Calculated properties

Ti5Ga in P2/m | PBEsol (remark: doubtful: it relaxed to a cell whose proportions differ from the given one's by over 8%) | density of states within about 0.4 eV of the Fermi level: 1.254 states/eV per atom
ScFeSi in P4/nmm, cobalt dopant on an iron site (Co_Fe), 1/8 substitution | HSE06 | density of states within about 0.4 eV of the Fermi level: 0.443 states/eV per atom